the gas-phase dissociative ionization e⁻ + SnMeCl → SnMe⁺ + Cl + 2 e⁻; B2GP-PLYP-D3(BJ)//ωB97X-D3(BJ) (remark: not checked against measurements); thermodynamic energy threshold E_thr at 0 K 10.70 eV
the gas-phase dissociative ionization e⁻ + SiO(OH)2 → Si(OH)2⁺ + O + 2 e⁻; r²SCAN-D4//ωB97X-D3(BJ) (remark: not checked against measurements); thermodynamic energy threshold E_thr at 0 K 14.67 eV
the gas-phase ion-pair formation e⁻ + TaMe3 → TaMe2⁺ + CH3⁻ + e⁻; PBE0-D3(BJ)//ωB97X-D3(BJ) (remark: not checked against measurements; a ground state's spin is unsure); thermodynamic energy threshold E_thr at 0 K 9.64 eV
SiCl⁻ + SiH3 channel of dissociative attachment to Si(SiH3)Cl in the gas phase; B2GP-PLYP-D3(BJ)//ωB97X-D3(BJ) (remark: not checked against measurements); thermodynamic energy threshold E_thr at 0 K 1.22 eV
gas-phase dissociative ionization e⁻ + HfPh(OMe)3 → HfPh(OMe)2⁺ (rearranged) + OCH3 + 2 e⁻; ωB97M-V//ωB97X-D3(BJ) (remark: not checked against measurements); thermodynamic energy threshold E_thr at 0 K 10.96 eV
gas-phase dissociative ionization e⁻ + TaCl5(py) → TaCl4(py)⁺ + Cl + 2 e⁻, py: pyridine; PBE0-D3(BJ)//ωB97X-D3(BJ) (remark: not checked against measurements); thermodynamic energy threshold E_thr at 0 K 10.10 eV
gas-phase ion-pair formation e⁻ + SiI(NMe2)2 → SiI(NMe2)⁺ + NMe2⁻ + e⁻; r²SCAN-D4//ωB97X-D3(BJ) (remark: not checked against measurements); thermodynamic energy threshold E_thr at 0 K 9.62 eV
gas-phase EI fragmentation pathway FCO + e⁻ → CO + F⁺ + 2e⁻; ωB97M-V//ωB97X-D3(BJ) (remark: not checked against measurements); thermodynamic energy threshold E_thr at 0 K 18.90 eV
gas-phase dissociative ionization e⁻ + C5Me5H → C9H13⁺ (SMILES CC1=C(C)C(C)=C(C)[CH]1) + CH3 + 2 e⁻, parent molecule: pentamethylcyclopentadiene; PBE0-D3(BJ)//ωB97X-D3(BJ) (remark: a ground state's spin is unsure); thermodynamic energy threshold E_thr at 0 K 9.77 eV
electron-induced heterolytic cleavage Zr(O)H → ZrH⁺ + O⁻ in the gas phase; ωB97M-V//ωB97X-D3(BJ) (remark: not checked against measurements; unsure, as CCSD(T) disagrees); thermodynamic energy threshold E_thr at 0 K 12.82 eV
dissociative electron attachment to gas-phase Ge(GeH3)Cl3 yielding Ge(GeH3)Cl2⁻ + Cl; PBE0-D3(BJ)//ωB97X-D3(BJ) (remark: not checked against measurements); thermodynamic energy threshold E_thr at 0 K 0.80 eV
gas-phase electron-impact dissociative ionization e + AlH2(NiPr2) → AlH(NiPr2)⁺ + H + 2e; r²SCAN-D4//ωB97X-D3(BJ) (remark: not checked against measurements); thermodynamic energy threshold E_thr at 0 K 9.37 eV